Computed values

Crystal  Case  Method  Remark  Change in adsorption energy relative to the clean surface (positive = weaker binding) [eV]
HI adsorbate on ruthenium (0001) with ethylbenzene preadsorbed at an areal density of 1.3 nm⁻²  1.59 nm² cell, PhEt: ethylbenzene  rev-vdW-DF2  this method missed its lab check on clean surfaces; an adsorbed state may be short-lived; the clean surface's cell may differ in width  -0.02
CH3O(ads) on Mo(321) with an initial acetylacetonate coverage of 1.8 per nm²  1.67 nm² cell, acac: acetylacetonate  RPBE//rev-vdW-DF2  the same calculation in rev-vdW-DF2 missed its lab check on clean surfaces; the layer has a lower arrangement that the search missed; the clean surface's cell may differ in width  0.06